Calculations on TiRb₂F₄Cl₂ in #12 with SevenNet-0+D3(BJ) (machine-learned potential) yield an E_f of -2.84 eV atom⁻¹.

With LDA, we obtain for fluorite-type SnO2 in Fm-3m an E_f of -1.62 eV atom⁻¹. In the lab, SnO2 (P42/mnm) shows a formation enthalpy of -577.6 kJ/mol (298 K).

Calculations on Al₄InIr₅ in #123 with r²SCAN yield an E_f of -0.87 eV atom⁻¹.

With LDA, we obtain for Al₂NiTi in #123 an E_f of -0.51 eV atom⁻¹.